We ran r2SCAN with spin–orbit coupling on Ti6Fe5Ir in Immm and found that its MCA constant is 0.42 MJ/m³, its magneto-crystalline anisotropy energy E_MCA is 0.085 meV per magnetic atom and its μ₀M_spin is 0.09 T. We ran r²SCAN on the gadolinium cobalt carbide GdCoC₂ in Amm2, orthorhombic and found that its m(Gd) is 6.97 μ_B and its m(Co) is -0.13 μ_B.